Simulation summary

We ran r2SCAN on an O vacancy near the interface of SiO2 on the polar faces of GaN (1.4 Å into the amorphous SiO2 from interface 2, the N face, (000-1), of GaN against SiO2, at a site bonded to 2 Si) (remark: one site in one model; includes a wider rearrangement of the stack; not converged with the cell's size; the same calculation in HSE06 missed its lab check) and found that its energy of the +2/0 transition level relative to the valence-band edge of GaN is 1.90 eV.
When the reaction Si-H* + HfCp2Cl2 → Si-Cl* + HfH(C5H5)2Cl (HfCp2Cl2 = dichlorobis(cyclopentadienyl)hafnium) on Si(100)-(2×1), with one H on each dimer atom (1.18 nm² cell) is calculated with ωB97M-V//r2SCAN+rVV10 (remark: r2SCAN+rVV10 missed its lab check on barriers), the ETS − EIS, with the adsorbed state as initial state (IS) is 1.43 eV and the apparent activation energy relative to the separated reactants is 0.69 eV.
We ran LAK + Boltzmann transport with a constant mean free path on In3S4 (space group Fd-3m, cubic) (r2SCAN structure) (remark: the same calculation in r2SCAN missed its lab check) and found that its effective carrier density derived from the magnitude of the averaged Hall coefficient at 295 K is 0.692 ×10²² cm⁻³ and its μ_Hall/ℓ (T = 295 K, MFP ℓ in nm) is 3.79 cm2/V·s.
We ran rev-vdW-DF2 on I in place of one Si atom in the top plane of the Si-terminated C54-TiSi2(111) surface (axes a < b < c, I relaxes off the site) (remark: the clean surface is partly reconstructed) and found that its I height above the topmost atoms of the clean surface is 0.88 Å, its displacement Δr of I from its nominal lattice site is 1.22 Å, its closest iodine–titanium contact distance is 2.94 Å, its closest iodine–silicon contact distance is 3.29 Å, its Bader charge of the iodine atom is -0.50 e and its maximum relaxation distance of any host atom is 0.23 Å.
When O vacancy close to the GaN(0001)/Al2O3 interface (3.8 Å into the amorphous Al2O3 from interface 2, the N face, (000-1), of GaN against Al2O3, at a site bonded to 4 Al, Fermi level at the VBM of GaN, against O2 molecules) is calculated with r2SCAN (remark: one site in one model; not converged with the cell's size; a lower structure may be missing; not checked against measurements), the ΔHf (q = +2) is 1.34 eV.
When Ti on B's site in BN (space group F-43m) (charge +1, no free-carrier scattering) is calculated with r2SCAN + T-matrix and Boltzmann transport (remark: this method missed its lab check on dopants that give free carriers; the defect's scattering is probably a little low), the defect concentration for a 10% reduction in lattice thermal conductivity at 300 K is 3e+18 per cm³ and the defect concentration for a 50% reduction in lattice thermal conductivity at 300 K is 5.6e+19 per cm³.
When tetrakis(tert-butoxo)hafnium adsorbed on a full inhibitor layer of bis(dimethylamino)dimethylsilane (bound by SiMe2(NMe2)2 → SiC6H17N2* + ½ H2; 1.9 per nm²) on bare Ru(0001) (1.57 nm² cell) is calculated with optB88-vdW//r2SCAN+rVV10 (remark: not checked against measurements), the non-dissociative adsorption energy (negative if bound) is -1.20 eV.
We ran LAK on r2SCAN geometries on a Ga atom (bonded to 4 O at 1.79 to 1.92 Å) in amorphous In-Ga-Zn oxide (In:Ga:Zn = 2:2:1) (defect-free, quenched sample 2) (remark: such values missed their lab check; a learned potential made the glass) and found that its ⁷¹Ga quadrupolar coupling constant C_Q is -22.3 MHz.
We ran LDA on In- and Ta-codoped o-HfO2 (Pca2₁), In at 3.12% and Ta at 3.12% of the cation sublattice (stress-free, one quasi-random Hf30InTaO64 cell, uniform polarization reversal with the polar and spacer layers swapping roles) (remark: not checked against measurements) and found that its ΔEsw (switching barrier) is 123.2 meV per formula unit, its total energy change on polarization reversal with the dopant configuration frozen is -0.3 meV per formula unit and its half of the polarisation reversal 2P_s along the c-axis is 56.7 μC cm⁻².
We ran CCSD(T)//ωB97X-D3(BJ) on the gas-phase dissociation BH(OMe)2 → B(OMe)2 + H (remark: not checked against measurements) and found that its ΔE_diss(0 K) is 4.57 eV.
We ran CCSD(T)//PBE0-D3(BJ) on the gas-phase reaction ZnH(vinyl) → ZnH2 + C2H2 (remark: not checked against measurements) and found that its ΔH_rxn at 298 K is 164.4 kJ mol⁻¹.
When the gas-phase dissociative electron attachment e⁻ + CoFCl → CoF⁻ + Cl is calculated with ωB97M-V//ωB97X-D3(BJ) (remark: not checked against measurements), the Eth (thermochemical, 0 K) is 2.84 eV.
When the gas-phase formation of Al(SiH3)(CH3)Cl and SiH3CH3 from Al(CH3)2Cl and Si2H6 by silylation is calculated with transition-state theory with Eckart tunneling on CCSD(T)//ωB97X-D3(BJ) (remark: not checked against measurements), the log10 of the high-pressure-limit rate constant (cm³ molecule⁻¹ s⁻¹) at 100 °C is -36.6, the log10 of the high-pressure-limit rate constant (cm³ molecule⁻¹ s⁻¹) at 200 °C is -32.1, the log10 of the high-pressure-limit rate constant (cm³ molecule⁻¹ s⁻¹) at 300 °C is -29.1 and the log10 of the high-pressure-limit rate constant (cm³ molecule⁻¹ s⁻¹) at 400 °C is -27.0.
When the reaction PhSH → SPh* + H* (by S-H scission; PhSH = benzenethiol) on bare copper(111) (0.88 nm² cell, gas at 10 Pa) is calculated with transition-state theory on optB88-vdW//r2SCAN+rVV10 (remark: r2SCAN+rVV10 missed its lab check on sticking probabilities; assumes that the H is carried off), the log10 of the site-normalised net rate (s⁻¹) at 150 °C, parallel reactions not considered is 4.3, the log10 of the site-normalised net rate (s⁻¹) at 250 °C, parallel reactions not considered is 3.8, the log10 of the site-normalised net rate (s⁻¹) at 350 °C, parallel reactions not considered is 3.2 and the log10 of the site-normalised net rate (s⁻¹) at 450 °C, parallel reactions not considered is 2.8.
We ran r2SCAN + T-matrix and Boltzmann transport on N on O's site in MgO (space group Fm-3m) (charge -1, no free-carrier scattering, 1e20 defects/cm³) (remark: this method missed its lab check on dopants that give free carriers; the defect's scattering is probably a little low) and found that its average phonon-defect relaxation rate 1/τ at 2 THz, force-constant change only is 0.0085 ns⁻¹, its average phonon-defect relaxation rate 1/τ at 3 THz, force-constant change only is 0.12 ns⁻¹, its average phonon-defect relaxation rate 1/τ at 4 THz, force-constant change only is 0.62 ns⁻¹, its average phonon-defect relaxation rate 1/τ at 6 THz, force-constant change only is 5.5 ns⁻¹, its average phonon-defect relaxation rate 1/τ at 8 THz, force-constant change only is 32 ns⁻¹ and its average phonon-defect relaxation rate 1/τ at 12 THz, force-constant change only is 62 ns⁻¹.
We ran r2SCAN+rVV10 on the reaction O-H* + O-W(NtBu)2(NMe2)* → (O)2W(NtBu)2* + HNMe2 (later ligand exchange; following O-H* + W(NtBu)2(NMe2)2 → O-W(NtBu)2(NMe2)* + HNMe2; the grafted W is bonded to one O and one OH of the surface) on OH-terminated amorphous InGaZnO4 (6.9 OH/nm²) (1.16 nm² cell) (remark: one patch of a glass that a learned potential made) and found that its ZPE correction to the barrier is -0.11 eV and its zero-point vibrational contribution to the energy of reaction to the separated products is -0.05 eV.